Computed values

When tetragonal BiBrO (space group P4/nmm) is calculated with MACE-MPA-0+D3(BJ) (machine-learned potential), the energy of formation is -1.46 eV per atom. In the lab, it shows a formation enthalpy of -297 kJ/mol.
When BCTi2 (space group P2_1/m) is calculated with GGA-PBEsol, the lattice constant a is 4.469 Å, the lattice constant b is 3.050 Å, the lattice constant c is 6.172 Å, the density is 4.781 g/cm³, the mean distance to the nearest neighbour is 2.004 Å and the β of the conventional cell is 101.8 °.
We ran GGA-PBEsol on an ultrathin sheet of CaCl12Mg4Zn and found that its energy of formation is -1.88 eV per atom.
We ran SevenNet-l3i5 (machine-learned potential) on a neutral Pt monovacancy (VPt) in PtRh (space group R-3m) (32-atom cell, Rh-rich) and found that its defect formation energy is 0.70 eV.
When the rutile-type O2Os(001) surface (8.0 Å film) is calculated with PW91, the density of states within about 0.2 eV of the Fermi level is 0.464 states/eV per atom.
We ran GGA-PBEsol on Zr substituting for W (site 2 of 4) in W4Ge3Si5 (space group Cm) (1 in 12) and found that its density of states within about 0.4 eV of the Fermi level is 0.222 states/eV per atom.
When a (0001) thin film of Cd3Mg (about 10 Å thick) is calculated with GGA-PBE, the density of states within about 0.2 eV of the Fermi level is 0.367 states/eV per atom.
When the ClK2PPb(100) surface (space group Cmmm) (6.5 Å film) is calculated with DFT-LDA, the work function is 2.41 eV.
When the Ga6La2Mn(111) surface (space group Fm-3m) (5.1 Å film) is calculated with PW91 (remark: doubtful), the surface energy is 1.13 J/m².
We ran rev-vdW-DF2 on an ultrathin sheet of Ga2SeTe (space group P6_3mc) (1 layer) and found that its hole mass (harmonic mean over directions) is 0.190 m_e.
We ran B3LYP on a neutral Mo vacancy (site 2 of 3) in WMo3S8 (space group Pmm2) (24-atom cell) (remark: doubtful) and found that its net spin moment of the cell is 0.500 μB and its largest spin moment on one atom is 0.225 μB.
When the Al5As3PSb(010) surface (space group Imm2) (6.1 Å film) is calculated with GGA-PBE, the mean distance to the nearest neighbour is 2.465 Å, the distance between the film's outermost nuclei is 4.926 Å and the shortest distance between two atoms is 2.373 Å.
When Ge on the Al site (GeAl) in AlRu (space group R-3m) (under -1.5% of biaxial strain in the (111) plane, 1 in 16) is calculated with SevenNet-l3i5 (machine-learned potential), the substitution energy is 0.56 eV.
When the MoSi6W2(100) surface (space group Fmmm) (4.5 Å film) is calculated with GGA-PBEsol, the density of states within about 0.2 eV of the Fermi level is 0.576 states/eV per atom.
We ran MACE-MPA-0 (machine-learned potential) on a neutral Si monovacancy (VSi) in GeO8Si2Sn (space group Cmmm) (24-atom cell, from the pure elements) and found that its defect formation energy is 12.94 eV.
When the GeSiW(100) surface (space group Cmmm) (4.7 Å film) is calculated with GGA-PBE, the work function is 4.73 eV.